According to DFT-LDA, the (11-20) surface of Ti2ZrCN2 [P3m1] (4.6 Å film) (remark: doubtful: it includes the strain energy of another functional's geometry) has a surface energy γ of 3.55 J m⁻².

According to PET-MAD-S 1.6 (machine-learned potential), B20 AuBe(001) (9.3 Å film) has a surface energy γ of 1.24 J m⁻².

At the PBE+D4 level, a (010)-oriented surface of bismite (Bi<sub>2</sub>O<sub>3</sub>) (4.0 Å film) (remark: doubtful: it includes the strain energy of another functional's geometry) shows a surface energy γ of 0.49 J m⁻².

According to GGA-PBE, BTa<sub>2</sub>(001) [Pbcn] (5.6 Å film) (remark: doubtful: it includes the strain energy of another functional's geometry) has a surface energy γ of 2.91 J m⁻².

According to DFT-LDA, NRe<sub>3</sub>(11-20) [P-6m2] (7.0 Å film) (remark: doubtful: it includes the strain energy of another functional's geometry) has a surface energy γ of 4.22 J m⁻².

At the GGA-PBE level, B<sub>12</sub>La(001) [Fm-3m] (11.4 Å film) shows a surface energy γ of 3.20 J m⁻².

At the r²SCAN level, the (11-20) surface of CoPdNi [P3m1] (6.5 Å film) (remark: doubtful: it includes the strain energy of another functional's geometry) shows a surface energy γ of 1.85 J m⁻².

At the revPBE level, CNb(0001) [P6<sub>3</sub>/mmc] (6.7 Å film) (remark: doubtful: it includes the strain energy of another functional's geometry) shows a surface energy γ of 1.47 J m⁻². When CNb (Fm-3m) is measured, the mean surface energy is 2.35 J/m².

At the PBE+D3(BJ) level, AlAs<sub>3</sub>In<sub>2</sub>(11-20) [P3m1] (8.5 Å film) (remark: doubtful: it includes the strain energy of another functional's geometry) shows a surface energy γ of 0.68 J m⁻².

According to r²SCAN, Be<sub>3</sub>S<sub>2</sub>Te<sub>2</sub>Zn(11-20) [R3m] (7.7 Å film) has a surface energy γ of 0.35 J m⁻².

At the DFT-LDA level, InN<sub>5</sub>Sc<sub>2</sub>Y<sub>2</sub>(110) [I4/mmm] (7.1 Å film) (remark: doubtful: it includes the strain energy of another functional's geometry) shows a surface energy γ of 1.23 J m⁻².

At the MEAM (force field) level, Ag(11-20) [R-3m] (7.1 Å film) shows a surface energy γ of 0.97 J m⁻². In experiments on Ag (Fm-3m), the mean surface energy is 1.13 J/m².

According to DFT-LDA, gamma-N<sub>5</sub>P<sub>3</sub>(100) (5.2 Å film) has a surface energy γ of 2.42 J m⁻².

At the GGA-PBEsol level, GaIn<sub>3</sub>Se<sub>2</sub>Te<sub>2</sub>(100) [C2] (4.1 Å film) shows a surface energy γ of 0.23 J m⁻².

At the GGA-PBEsol level, Ge<sub>3</sub>PbSi<sub>2</sub>(11-20) [P3m1] (6.2 Å film) (remark: doubtful: it includes the strain energy of another functional's geometry) shows a surface energy γ of 0.69 J m⁻².

At the MACE-MPA-0 (machine-learned potential) level, OSSn(001) [P2<sub>1</sub>3] (11.5 Å film) shows a surface energy γ of 0.78 J m⁻².

At the GGA-PBEsol level, rutile HfO<sub>2</sub>(001) [P4<sub>2</sub>/mnm] (4.8 Å film) (remark: doubtful: it includes the strain energy of another functional's geometry) shows a surface energy γ of 2.60 J m⁻².

According to PET-OMat-S (machine-learned potential), the (001) surface of FeB-type MnB [Pnma] (8.1 Å film) has a surface energy γ of 3.15 J m⁻².

At the SevenNet-0 (machine-learned potential) level, HgTe(110) [F-43m] (9.4 Å film) shows a surface energy γ of 0.05 J m⁻².

At the GGA-PBEsol level, alpha-GaHO<sub>2</sub>(010) [Pnma] (6.0 Å film) shows a surface energy γ of 1.12 J m⁻².

At the DFT-LDA level, fcc Cu(111) (10.3 Å film) (remark: doubtful: it includes the strain energy of another functional's geometry) shows a surface energy γ of 1.82 J m⁻². When Cu (Fm-3m) is measured, the mean surface energy is 1.75 J/m² (in ultra high vacuum or helium).

According to r²SCAN, fluorite-type CoSi<sub>2</sub>(110) (9.4 Å film) has a surface energy γ of 1.96 J m⁻².

At the MACE-MPA-0+D3(BJ) (machine-learned potential) level, BiSb<sub>3</sub>SeTe<sub>5</sub>(010) [Cm] (6.4 Å film) shows a surface energy γ of 0.58 J m⁻².

At the PET-MAD-S 1.6 (machine-learned potential) level, PtTe(10-11) [R-3m] (13.5 Å film) shows a surface energy γ of 0.81 J m⁻².

At the GGA-PBEsol level, MoW<sub>2</sub>(010) [Fmmm] (8.9 Å film) shows a surface energy γ of 3.41 J m⁻².

According to GGA-PBE, the (100) surface of TiNbGeSi3 [C2] (4.2 Å film) (remark: doubtful: it includes the strain energy of another functional's geometry) has a surface energy γ of 1.50 J m⁻².

At the AM05 level, BGaNP(11-20) [R3m] (9.6 Å film) (remark: doubtful: it includes the strain energy of another functional's geometry) shows a surface energy γ of 1.30 J m⁻².

At the GGA-PBE level, MnP-type TeZr(001) [Pnma] (14.0 Å film) shows a surface energy γ of 1.03 J m⁻².

According to GGA-PBE, the (110) surface of Ti2CN [P4/mmm] (6.4 Å film) (remark: doubtful: it includes the strain energy of another functional's geometry) has a surface energy γ of 1.35 J m⁻².

According to GGA-PBEsol, Au<sub>3</sub>Mg<sub>2</sub>(0001) [P-3m1] (5.6 Å film) has a surface energy γ of 0.75 J m⁻².

At the GGA-PBEsol level, cubic GaN(110) (6.4 Å film) shows a surface energy γ of 1.92 J m⁻².

At the GGA-PBEsol level, NZr(10-10) [P6<sub>3</sub>/mmc] (8.3 Å film) (remark: doubtful: it includes the strain energy of another functional's geometry) shows a surface energy γ of 2.48 J m⁻².